Calculated properties

We ran HSE06 (relaxed in HSE06) on Cl_O in amorphous Ga-Zn oxide (Ga:Zn = 5:1) (remark: a learned potential made the glass; not checked against measurements) and found that its SD over sites of the energy of incorporation from ½Cl2 into an existing oxygen vacancy (charge 0 before, +1 after, Fermi level at the conduction band edge) is 0.67 eV.
When Cl_O in amorphous In-Zn oxide (In:Zn = 5:1) is calculated with r2SCAN (remark: a learned potential made the glass; not checked against measurements; the sites that gave a value needn't be typical), the SD over sites of the energy of incorporation from ½Cl2 into an existing oxygen vacancy (charge +2 before, +1 after, Fermi level at the conduction band edge) is 0.29 eV.
We ran HSE06 on a single F-for-O substitution in an amorphous InGaZnO4 model obtained by cooling at 270 K ps⁻¹ (remark: a learned potential made the glass; not checked against measurements; the sites that gave a value needn't be typical) and found that its SD over sites of the energy of incorporation from ½F2 into an existing oxygen vacancy (charge +2 before, +1 after, Fermi level at the conduction band edge) is 0.63 eV.
We ran HSE06 on Cl on O's site in amorphous In-Zn oxide (In:Zn = 1:5) (remark: a learned potential made the glass; not checked against measurements; the sites that gave a value needn't be typical) and found that its SD over sites of the energy of incorporation from ½Cl2 into an existing oxygen vacancy (charge 0 before, +1 after, Fermi level at the conduction band edge) is 0.28 eV and its SD over sites of the energy of incorporation from ½Cl2 into an existing oxygen vacancy (charge +2 before, +1 after, Fermi level at the conduction band edge) is 0.39 eV.